Simulation summary

formula, case, functional, remark, result
"chlorinated rutile TiO2(110), with 2.6 terminal Cl and 2.6 bridging Cl per nm²", "O atom (bonded to Ru; one of 2 alike) of intact adsorbed RuO4, coverage 0.87 per nm²", HSE06 ΔSCF on r²SCAN+rVV10 geometries, "not checked against measurements; less sure, as electrons probably drifted into a level that the hole pulls down", O 1s binding energy minus that of O bonded to Ru in gaseous RuO4 -0.96 eV
gaseous ozone (O3), "O atom (bonded to O; one of 2 alike), isolated molecule", all-electron r²SCAN ΔSCF on r²SCAN+rVV10 geometries, -, oxygen 1s core-electron binding energy shift (ΔCEBE) from O bonded to 2 H in gaseous H2O 1.76 eV
"La2O3(0001) (hexagonal phase, clean surface)", "surface O atom (bonded to O and 3 La; 1.4 Å below the adsorbate-free surface's top heavy atom) beside reacted SF6 (split into F4S (on La) and 2 × F (on La)), coverage 0.83 per nm²", HSE06 ΔSCF on r²SCAN+rVV10 geometries, "its lab check passed, but had no case like this; the substrate's O line converged slowly; other products may be lower; a little less sure, as it converged slowly", ΔE_B(O 1s) relative to the substrate line 3.17 eV
a-In–Ga–Zn–O with cation ratio In:Ga:Zn = 3:2:1, "O atom (neighbours Ga at 1.86 Å (which has 5 O), Ga at 1.90 Å (5 O), In at 2.27 Å (6 O)), defect-free, quenched sample 8", r²SCAN ΔSCF, not checked against measurements; a learned potential made the glass, ΔBE(O 1s) relative to the O mean in the defect-free film -0.51 eV
amorphous In-Zn-O with In:Zn = 1:3, "O atom (neighbours Zn at 1.99 Å (which has 3 O), Zn at 2.06 Å (4 O), In at 2.12 Å (5 O), In at 2.19 Å (6 O); 2.0 Å from the defect) at an O vacancy (charge 0; the missing O was bonded to 3 In and 1 Zn; nearest metals In at 1.8 Å, In at 2.0 Å, Zn at 2.5 Å, In at 2.7 Å and In at 3.5 Å)", HSE06 ΔSCF on r²SCAN geometries, not checked against measurements; a learned potential made the glass; it may ionize in a larger cell, ΔBE(O 1s) relative to the O mean in the defect-free film 0.17 eV
amorphous Ga-Zn oxide (Ga:Zn = 2:1), "O atom (of a hydroxyl; neighbours Ga at 1.85 Å (which has 4 O), Ga at 1.87 Å (4 O); H at 1.053 Å; 1.05 Å from the defect) at interstitial H (charge +1; as a hydroxyl; nearest metals Ga at 2.2 Å, Ga at 2.4 Å, Ga at 2.6 Å, Ga at 3.1 Å and Zn at 3.3 Å)", LAK ΔSCF on r²SCAN geometries, "a learned potential made the glass; without the cell's charged background, about 0.2 eV higher per unit of positive charge", ΔBE(O 1s) relative to the O mean in the defect-free film 1.23 eV
a-In–Ga–Zn–O with cation ratio In:Ga:Zn = 5:1:3, "O atom (of a hydroxyl; neighbours Zn at 2.09 Å (which has 5 O), In at 2.13 Å (5 O), In at 2.49 Å (5 O); H at 1.002 Å; 1.0 Å from the defect) at interstitial H (charge -1; as a hydroxyl; nearest metals Zn at 2.3 Å, Zn at 2.4 Å, In at 2.5 Å, Zn at 2.7 Å and Ga at 2.8 Å)", r²SCAN ΔSCF, "a learned potential made the glass; the structure isn't a minimum in HSE06; it may ionize in a larger cell; metals trap two of the electrons, and in HSE06 such forms are almost never as stable as charge +1; includes a lasting rearrangement of the glass; without the cell's charged background, about 0.2 eV higher per unit of positive charge", ΔBE(O 1s) relative to the O mean in the defect-free film 1.26 eV
TiN(001)/a-Al2O3/TiN(001) MIM structure, O atom (bonded to 3 Al at 1.73 to 1.82 Å; 2.6 Å from the defect's centre; 3.7 Å into the amorphous Al2O3 from the electrode's outer plane) at N on O's site (2.1 Å into the amorphous Al2O3 from the electrode's outer plane) in a stack, LAK ΔSCF on r²SCAN geometries, "atoms' shifts narrowly missed their lab check; one small model of the interface; the stack has a lower, rebuilt form", O 1s core-level shift (CLS) referenced to the same atom in the defect-free cell -0.45 eV